Simulation summary

Sr2AgSn3 [No. 8] / HSE06 / calculated bandgap: 0.00 eV